Ni in fcc Rh (at the Σ3 (111)[1-10] coherent twin STGB), solute in place of Rh, solute density per area 3.2 nm⁻² by LDA + Landauer transport (remark: the same calculation in r2SCAN missed its lab check on pure metals' clean boundaries; what a magnetic solute adds depends strongly on the functional; the functionals differ on the solute's moment; may not be converged; its magnetic state is unsure) -> specific resistance of one spin channel alone (spin up) 0.294 fΩ m², specific resistance of one spin channel alone (spin down) 0.294 fΩ m²
(44-83) twin interface in WC-type TaN by r2SCAN + Landauer transport (remark: this method missed its lab check on pure metals' clean boundaries; a lower structure may exist; sensitive to the cell, as the crystal has few channels) -> specific resistance of one spin channel alone (spin up) 108 fΩ m², specific resistance of one spin channel alone (spin down) 196 fΩ m²
Mn substituting for Cu at the Σ5 (310)[001] symmetric tilt grain boundary in θ-CuAl2, solute coverage of 1.1 nm⁻² by r2SCAN + Landauer transport (remark: this method missed its lab check on pure metals' clean boundaries; may include another fault beside the boundary; the solute hardly binds there; the solute's site lies off the boundary plane; the functionals differ widely on the added resistance; what a magnetic solute adds depends strongly on the functional; the functionals differ on the solute's moment; may not be converged) -> specific resistance of one spin channel alone (spin up) 1.05 fΩ m², specific resistance of one spin channel alone (spin down) 1.38 fΩ m²